First-principles data

When Nb3TaGa2O12 (space group Cmmm) is calculated with r²SCAN, the enthalpy of formation is -2.67 eV atom⁻¹. When FeZnS2 (space group P-4m2) is calculated with r²SCAN, the enthalpy of formation is -0.73 eV atom⁻¹. When NaAsP2O7 (space group P1) is calculated with r²SCAN, the enthalpy of formation is -2.07 eV atom⁻¹. When VCdAgO4 (space group Pnma) is calculated with r²SCAN, the enthalpy of formation is -1.76 eV atom⁻¹.